Calculated properties

Crystal  Space group  Case  Method  Result  measured
tetragonal BaO2  I4/mmm  -  r²SCAN+rVV10  formation enthalpy -2.17 eV/atom  formation enthalpy = -151 kcal/mol
AlTi3N2  P63/mmc  interstitial H  r2SCAN  binding energy of a single interstitial H atom 0.05 eV; lattice volume expansion due to a single hydrogen interstitial 1.3 Å3; Δμ_tot of the cell upon incorporation of a single H atom 0.00 Bohr magnetons  -
Cs2Sr3Ti4O11F2  Fmm2, no. 42  (100) facet  r²SCAN+rVV10  surface formation energy 0.19 J/m2  -
NbVO5  Pnma, no. 62  -  r²SCAN+rVV10  ρ 3.24 g/cm3; formation energy ΔEcp relative to the most competing phases 19 meV atom⁻¹; cohesive energy (E_coh) 6.43 eV/atom  -
SnHPO3  R3  -  r2SCAN  net spin moment 0.00 Bohr magnetons per atom  -
TiNbC2  R-3m  dilute Cu solute  r2SCAN  E_sol(Cu) 2.68 eV; solution energy of Cu at the solubility limit 2.68 eV; V(cell with one Cu solute) − V(pristine cell) 8.4 Å3; solution enthalpy difference (at saturation minus from the element) 0.00 eV  -
TiFe5Si2  P4/mmm  (100) surface  r2SCAN  surface formation energy 2.25 J/m2  -
double perovskite SFWO  -  (112) facet  r2SCAN  WF 3.64 eV  -